Simulation summary

According to PBEsol on HSE06 geometries, Cu_{Ge} in diamond-cubic germanium (Fd3̄m) (at the measured lattice, charge -1, spin 1, about C3v symmetry, nucleus: Cu with 4 Ge at 2.31 to 2.35 Å, part of the defect and with the most spin) (remark: transition-metal guests' couplings missed their lab check; the ground state is unsure; probably depends on the cell's size; sensitive to the k-mesh; rough, as it's sensitive to the k-mesh; the orbital term is left out, and may be large) has a ⁶³Cu anisotropic hyperfine constant b (A∥ = a + 2b) of -18.3 MHz.

At the DD-PBE0 on HSE06 geometries level, the La_{Al}–Cuᵢ complex in alpha-aluminum(III) oxide (R3̄c) (charge +3, spin 1, about C1 symmetry, nucleus: Cu with 6 O at 1.87 to 1.93 Å and 1 Al at 2.27 Å, part of the defect and with the most spin) (remark: transition-metal guests' couplings missed their lab check; the orbital term is left out, and may be large) shows a ⁶³Cu anisotropic hyperfine constant b (A∥ = a + 2b) of -10.0 MHz.

According to r2SCAN on HSE06 geometries, the Cu_{Zn}–Liᵢ complex in B4 zinc monoxide (charge +1, spin 1/2, about C1 symmetry, nucleus: Cu with 4 O at 1.87 to 2.29 Å and 1 Li at 2.41 Å, part of the defect and with the most spin) (remark: transition-metal guests' couplings missed their lab check; the orbital term is left out, and may be large) has a ⁶³Cu anisotropic hyperfine constant b (A∥ = a + 2b) of -224 MHz.

At the DD-PBE0 on HSE06 geometries level, the Al_{Hf}–Cuᵢ complex in monoclinic hafnium(IV) oxide (P2₁/c) (charge +1, spin 1/2, about C1 symmetry, nucleus: Cu with 5 O at 1.90 to 2.30 Å, 1 Al at 2.49 Å and 1 Hf at 2.69 Å, part of the defect and with the most spin) (remark: transition-metal guests' couplings missed their lab check; the orbital term is left out, and may be large) shows a ⁶³Cu anisotropic hyperfine constant b (A∥ = a + 2b) of -260 MHz.